DFT results

Crystal; Symmetry; Case; Theory; Remark; Result
C40 CrSi2; #180; Bi dopant on a Si site, 1 in every 18 substituted; LDA; -; "net spin magnetization integrated over the cell 0.926 μB; maximum site-projected spin moment 0.211 μB"
La2FeSnO6; #148; neutral Fe-on-La antisite defect, cell size N_atoms = 40; SOGGA11; not the ground state; "net spin magnetization integrated over the cell 21 μB; maximum site-projected spin moment 3.711 μB"
GaSH; #1; Cd dopant on a Ga site (site 2 of 2), 1 in every 8 substituted; LMBJ; -; "net spin magnetization integrated over the cell 1 μB; maximum site-projected spin moment 0.175 μB"
Pb7Bi4Se13; #2; neutral Se-on-Bi antisite defect (site 1 of 2), cell size N_atoms = 48; PBEsol; doubtful; "net spin magnetization integrated over the cell 0.085 μB; maximum site-projected spin moment 0.020 μB"
Zn2SiO4 phase II; -; Ni dopant on a Zn site, 1 in every 8 substituted; PBEsol; -; "net spin magnetization integrated over the cell 2 μB; maximum site-projected spin moment 1.530 μB"
VOF2; Cc; Al substituting for V, 1 in 8; r²SCAN; -; "net spin magnetization integrated over the cell 6 μB; maximum site-projected spin moment 0.814 μB"
Cd3Zn4O7; #8; Fe dopant on a Zn site (site 1 of 4), 1 in every 12 substituted; r²SCAN; doubtful: the moment doesn't fit the electron count, so bands are partly filled on this k-mesh; "net spin magnetization integrated over the cell 4.64 μB; maximum site-projected spin moment 3.718 μB"
rutile (TiO2); -; Br dopant on an O site, 1 in every 32 substituted; LDA; doubtful: the moment doesn't fit the electron count, so bands are partly filled on this k-mesh; "net spin magnetization integrated over the cell 0.663 μB; maximum site-projected spin moment 0.133 μB"
SnGeSi2Se8; #5; neutral Sn vacancy, cell size N_atoms = 48; r2SCAN+D3(BJ)-ATM; -; "net spin magnetization integrated over the cell 2 μB; maximum site-projected spin moment 0.371 μB"
Cs2GeAs2; #72; Ba dopant on a Cs site, with 12.5% barium; mBEEF; -; "net spin magnetization integrated over the cell 1 μB; maximum site-projected spin moment 0.084 μB"
MnAlF5; #63; Li dopant on a Mn site, 1 in every 6 substituted; r²SCAN; -; "net spin magnetization integrated over the cell 24 μB; maximum site-projected spin moment 4.256 μB"
K3H2F; I4/mmm; neutral K vacancy (next to 4 F and 2 H), 30-atom cell; r2SCAN+rVV10; -; "net spin magnetization integrated over the cell 1 μB; maximum site-projected spin moment 0.181 μB"
Cs2RuCl2Br4; #139; neutral Cl vacancy, cell size N_atoms = 36; MS1; -; "net spin magnetization integrated over the cell 6.997 μB; maximum site-projected spin moment 1.477 μB"
La3CoGaS7; #173; neutral S vacancy (site 3 of 3), cell size N_atoms = 24; PBEsol+U; -; "net spin magnetization integrated over the cell 6 μB; maximum site-projected spin moment 2.625 μB"
Y2S2Se; #71; As dopant on a S site, 1 in every 14 substituted; r²SCAN; -; "net spin magnetization integrated over the cell 1 μB; maximum site-projected spin moment 0.504 μB"
InGa4Al3N8; P3m1; neutral Al vacancy (site 1 of 3), 48-atom cell; r2SCAN+rVV10; -; "net spin magnetization integrated over the cell 3 μB; maximum site-projected spin moment 0.492 μB"
Na2FeBr4; Cmmm; Cl substituting for Br (4-fold site), 1 in 16; LDA; -; "net spin magnetization integrated over the cell 16 μB; maximum site-projected spin moment 3.550 μB"
CsK2InCl6; R3; Sr substituting for K (site 2 of 2), 1 in 6; r²SCAN; -; "net spin magnetization integrated over the cell 1 μB; maximum site-projected spin moment 0.359 μB"
Y4FeZn3; #123; Mg dopant on a Zn site (14-fold site), 1 in every 12 substituted; HSEsol; doubtful; net spin magnetization integrated over the cell 8.345 μB
MgAuF5; P-1; neutral Mg vacancy, 28-atom cell; PBEsol; doubtful: the moment doesn't fit the electron count, so bands are partly filled on this k-mesh; "net spin magnetization integrated over the cell 1.333 μB; maximum site-projected spin moment 0.353 μB"
ZnGa2O4; #141; Ag dopant on a Ga site, 1 in every 8 substituted; vdW-DF2; doubtful: the moment doesn't fit the electron count, so bands are partly filled on this k-mesh; "net spin magnetization integrated over the cell 1.874 μB; maximum site-projected spin moment 0.662 μB"
Sr2HFCl2; P-4m2; neutral Cl vacancy, 24-atom cell; r²SCAN; -; "net spin magnetization integrated over the cell 1 μB; maximum site-projected spin moment 0.018 μB"
MgCu2SiS4; Pmn21; Sb substituting for Si, 1 in 4; WC; -; "net spin magnetization integrated over the cell 0.992 μB; maximum site-projected spin moment 0.183 μB"
Sc2TaNbO8; #5; neutral Sc vacancy (site 1 of 2), cell size N_atoms = 24; LDA; doubtful: the moment doesn't fit the electron count, so bands are partly filled on this k-mesh; "net spin magnetization integrated over the cell 1.545 μB; maximum site-projected spin moment 0.423 μB"